Calculated properties

TM predicts that MgRuIrGe (F-43m) has a V/N of 13.8 Å3/atom.
SevenNet-0 (machine-learned potential) gives Rb2Ca2SbBi (P4mm) (remark: doubtful: it relaxed to a cell whose proportions differ from the given one's by over 8%) a modulus of rigidity (Hill average) of 7.67 GPa, a polycrystalline Young's modulus (Hill) of 19.96 GPa, a C11 of 26.99 GPa, a C12 of 15.75 GPa, a C13 of 11.04 GPa and a C33 of 22.98 GPa.
HSE06 hybrid DFT predicts that MgZn2Te3 (Pmn2_1) has a calculated minimum direct energy gap of 2.462 eV.
HSE06 hybrid DFT predicts that Cd5HgO6 (C2/m) has a formation enthalpy of -0.88 eV/atom.